Computed values

crystal, symmetry, theory, result
Al8TaNb7O32, P2, r²SCAN, density 5.38 g/cm³; energy of cohesion 6.69 eV per atom
Ba3GaTiN4, C2/c, r²SCAN, cell volume per atom 20.2 A^3/atom
Cu₅Te₂F, P1, r2SCAN+rVV10, magnetic moment 0.00 μB/atom
InAl₃O₆, Pnma, HSE06, formation energy -2.74 eV per atom
CdIn₂SnSb₄, P222₁, r2SCAN+rVV10, density 5.70 g/cm³; decomposition energy (negative if stable) 4 meV/atom; energy of cohesion 2.78 eV per atom; density of states at the Fermi energy 0.00 per eV per atom
Ge₃MoO₆, P1̄, r2SCAN+U+rVV10, formation energy -1.69 eV per atom
Na₂AgCr₂O₈, P1̄, r2SCAN+U, K0 37 GPa
InSiTe3, R-3, HSE06, calculated band-gap energy 1.33 eV